Simulation summary

MoO2I2 on C-precovered Mo(110) (8.9 C/nm²), cell cross-section 1.12 nm^2 by rev-vdW-DF2 (remark: the surface itself rearranges; the layer rearranges into a higher form than its reference, and a lower one may exist; it may split as it lands; the layer has a lower arrangement that the search missed; may include a further rebuilding of the surface) => net QTAIM charge on the adsorbate -1.87 e, work function change upon adsorption, ΔΦ -0.47 eV, upper end of the adsorbate's harmonic vibrational spectrum 607 cm-1
dried amorphous SiO2 surface with strained, exposed Si and a free OH density of 1.4 nm⁻², Hf atom (bonded to 4 Br, and to O of the surface) of intact adsorbed HfBr4, surface concentration Γ = 0.69 nm⁻² by HSE06 ΔSCF on r²SCAN+rVV10 geometries (remark: its lab check passed, but had no case like this; one small patch, and a learned potential made the glass; the surface is metastable, as it has a lower form; its calibration, in a metal, may not carry over; at best metastable, as a reacted form is lower; less sure for a transition metal in a compound) => Hf 4f7/2 core ionization energy (relative to the vacuum level of the surface with no adsorbate, calibrated using one experimental peak) 23.22 eV
InGaZnO4 (amorphous, quench rate = 3 K/ps), H atom (of a hydroxyl; nearest O at 0.997 and 1.60 Å; its O has Zn at 1.88 Å (which has 4 O), In at 2.20 Å (6 O)) at an O vacancy holding two H (charge +2; as one H on metal and a hydroxyl; the missing O was bonded to 1 In, 1 Ga and 2 Zn; nearest metals Ga at 1.9 Å, Zn at 2.1 Å, Zn at 2.5 Å, In at 2.6 Å and Ga at 3.5 Å) by LAK on r²SCAN geometries (remark: such values missed their lab check, which had only other elements; a learned potential made the glass; includes a lasting rearrangement of the glass) => electric quadrupole coupling constant C_Q of the ²H nucleus 0.193 MHz, EFG asymmetry parameter η 0.05
free-standing (001)-cut membrane of rutile-structured TiO2 (P42/mnm) comprising 16 cationic layers, clean surface by r²SCAN+rVV10 (remark: not checked against measurements) => avg. bond length (cation layer no. 1 from the surface, top/bottom avg.) 1.820 Å, avg. bond length (cation layer no. 2 from the surface, top/bottom avg.) 1.929 Å, avg. bond length (cation layer no. 3 from the surface, top/bottom avg.) 1.924 Å, avg. bond length (cation layer no. 4 from the surface, top/bottom avg.) 1.942 Å, avg. bond length (cation layer no. 5 from the surface, top/bottom avg.) 1.940 Å, avg. bond length (cation layer no. 6 from the surface, top/bottom avg.) 1.947 Å
silicon (Si), Si_i defect, charge +1, spin 1/2, about C3v symmetry, nucleus: Si with 5 Si at 2.35 to 2.47 Å, 2.41 Å from the atom with the most spin, mean of 3 alike by HSE06 (remark: this charge is never the stable one) => spin-up minus spin-down electron count in the atom's Voronoi cell 0.045 electrons, PAW-sphere s spin population of the atom 0.005 electrons, Np↑ − Np↓ in the atom's PAW sphere 0.010 electrons, d contribution to the site's PAW-sphere spin magnetisation 0.003 electrons
clean ruthenium (0001) surface, reaction Ta(NMe2)5 → C10H29N5Ta* + H* (by C-H scission; Ta(NMe2)5 = pentakis(dimethylamido)tantalum) at a full inhibitor layer of acetylacetone (enol) (bound by Hacac → C5H7O2* + ½ H2; 2.5 per nm²), simulation cell cross-section 1.57 nm² by r²SCAN+rVV10 => transition-state C–H distance (reacting atoms) 1.74 Å, transition-state H–Ru distance (reacting atoms) 1.79 Å, transition-state C–Ru distance (reacting atoms) 3.45 Å
gallium(III) nitride (GaN), V_Ga-H_i, minimum-energy configuration at every charge state by DD-r²SCAN (remark: not checked against measurements) => relaxation volume ΔV_rel of the -1 charge state, Fermi energy at the valence band edge 2.2 Å3, relaxation volume (charge state -1, electron reservoir at the CBM) -3.9 Å3, formation energy shift per percent of tensile biaxial (001) strain, q = -1, at EF = EV -2 meV/%, strain derivative of the defect formation energy for uniaxial stress along [100] (tensile strain positive), charge state -1, EF at the VBM, minimum over defect orientations -4 meV/%, formation energy change per unit tensile strain under [100] uniaxial stress, highest value over orientations, q = -1, EF at the valence band maximum 5 meV/%
hydroxylated m-ZrO2(-111) with 4.5 × 10¹⁴ bridging OH/cm², bis(acetylacetonato)dioxomolybdenum adsorbed, simulation cell cross-section 1.33 nm² by HSE06-D3(BJ)//r²SCAN+rVV10 (remark: not checked against measurements; includes a rearrangement of the surface) => molecular adsorption energy (negative if bound) -2.16 eV
amorphous HfO2 surface with an OH density of 6.7 nm⁻², reaction Hf(NEtMe)4 → HfC12H32N4(H)* (in which the surface's O-H bond parts, with what it took from the surface in brackets; Hf(NEtMe)4 = tetrakis(ethylmethylamido)hafnium) at a full inhibitor layer of bis(dimethylamino)dimethylsilane (bound by SiMe2(NMe2)2 + H* → SiC4H12N* + C2H7N; 1.7 per nm²), less one molecule per cell,, simulation cell cross-section 1.19 nm² by optB88-vdW//r²SCAN+rVV10 (remark: not checked against measurements; one patch of a glass that a learned potential made) => apparent activation energy relative to the separated reactants -1.77 eV, ΔETS, inhibited minus uninhibited surface, each at its best site -0.04 eV
COH(a) → OH(a) + C(a) on the copper (111) surface by r²SCAN+rVV10//rev-vdW-DF2 (remark: the same calculation in rev-vdW-DF2 missed its lab check) => activation barrier relative to the adsorbed reactant 2.09 eV
amorphous 1:1:4 indium-gallium-zinc oxide, O atom (of those within 4 Å) whose 1s level changes most at an O vacancy (charge 0) by HSE06 on r²SCAN geometries (remark: such values missed their lab check; a learned potential made the glass; some sites may ionize in a larger cell; some sites include a lasting rearrangement of the glass) => unsigned ¹⁷O QCC (C_Q), avg. of 16 sites 3.15 MHz, 16-site minimum of the magnitude of C_Q = eQV_zz/h for O-17 1.31 MHz, largest absolute ¹⁷O quadrupole coupling constant C_Q among 16 sites 5.67 MHz, standard deviation (1σ) of the magnitude of the ¹⁷O quadrupolar coupling constant C_Q over 16 sites 1.26 MHz, site-averaged magnitude of C_Q for ¹⁷O coordinated to 1 Ga and 3 Zn (4 sites) 2.26 MHz, size of the quadrupole coupling C_Q of ¹⁷O (mean over the 4 sites where it's bonded to 4 Zn) 2.23 MHz
amorphous Si3N4 with 4.3 NH2 and 4.3 NH per nm², reaction N-H* + Hf(NMe2)4 → N-Hf(NMe2)3* + HNMe2 (first ligand exchange), periodic surface cell, 1.16 nm² by ωB97M-V//r²SCAN+rVV10 (remark: not checked against measurements; its edge-sharing tetrahedra may be unusually reactive; one patch of a glass that a learned potential made) => reaction energy from separated reactants to separated products -0.85 eV, E(adsorbed products) − E(separated reactants), before desorption -1.63 eV, ΔE_des of the gaseous product 0.78 eV